DFT results

formula & system & method & remark & result \\
\hline
a-SiO$_2$ bearing 4.1 Si–CH$_3$ groups per nm² & one impact of a neutral 25 eV H atom, along the surface normal, aiming point 0.1 Å from the uppermost Si atom, trajectory missing H 1.7 Å above the top by 1.28 Å and C 0.8 Å above the top by 1.40 Å, 0 K slab & r²SCAN molecular dynamics & the pseudopotentials make the closest collision's repulsion too low; one trajectory, not a mean; a learned potential made the glass & final E$_k$(remaining atoms) at t = 82 fs 1.29 eV; potential energy change at the end of the simulation (82 fs) 1.58 eV; accumulated damping loss E$_{damp}$ to the surrounding solid at the last time step (t = 82 fs) 0.02 eV \\
regular O atom (as a self-trapping site) near the interface of amorphous HfO2 on amorphous SiO2 & 1.1 Å from interface 1 in a-HfO$_2$, coordinated by 2 Hf & HSE & one site in one model & integrated spin density in charge state 0 0.00 Bohr magnetons \\
rearranged form of amorphous Si3N4 with NH2 and NH & recoil ejection of N from the surface, kick along the outward normal to the N atom, which has 3 N-Si bonds to the surface and lies 2.80 Å below the highest atom, 1.16 nm² cell at 0 K, one trajectory after a recoil of 11.79 eV & r²SCAN molecular dynamics & a learned potential made the glass & peak restoring force on N 8.88 eV/Å; upward displacement of the N atom at maximum force 0.98 Å; angle between the flight direction and the surface normal as the N comes clear 16 deg; tangential kinetic energy of the nitrogen atom as it breaks free of the surface 0.05 eV; total kinetic energy of the slab atoms at the moment the N comes clear 1.32 eV; displacement of the most displaced slab atom as the nitrogen atom clears the surface 1.57 Å \\
a shorted capacitor of polar (Pca21) HfO2 (111) between Cr(111) electrodes & 6 cation planes thick, bcc Cr strained to fit the film, abrupt single-domain model, polarization counted from cubic fluorite & r²SCAN+rVV10 & not checked against measurements; the electrode is strained by up to 5.6%; sensitive to spin & electric flux density at the center of the film 39.2 μC/cm2 \\